Ba3Nb4O12 in Im-3m, No. 229, spin-orbit: if heavy / r²SCAN / logarithmic mean energy of the phonons that couple in r2SCAN, with any correction for spin-orbit coupling: 39.1 meV / product of λ and the phonons' mean square energy in r2SCAN, with any correction for spin-orbit coupling: 493 meV²